HSE06 predicts that the (100) surface of CV₃ (Pnma) (8.2 Å thin film) has a work function Φ of 3.60 eV.

LDA predicts that the (010) surface of AlIn₂N₂P (Imm2) (10.0 Å thin film) has a work function Φ of 4.09 eV.

HSE06 predicts that a slab model of the (110) surface of AuCu₂Zn (~9 Å slab cut parallel to {101} of the tetragonal parent structure, with Hg occupying the outermost Au sites) (remark: doubtful) has a work function Φ of 4.59 eV.

MS-PBEl predicts that the (110) surface of Pt5Ag (P4/mmm) (7.8 Å film) has a work function Φ of 5.36 eV.

r²SCAN gives the (112̄0) surface of AuBiSr (P6̄m2) (7.2 Å thin film) (remark: doubtful: the k-mesh, or the interpolation on it, may be too coarse) a work function Φ of 3.38 eV.

HSE06 predicts that the (001) surface of CoCu8 (I4/mmm) (7.1 Å film) has a work function Φ of 4.34 eV.

r2SCAN+SOC predicts that the (100) surface of Ge₂LaRu₂ (I4/mmm) (4.3 Å thin film) has a work function Φ of 4.17 eV.

AM05 gives the (100) surface of Ag₈Au₃ (C2/m) (13.1 Å thin film) a work function Φ of 4.12 eV.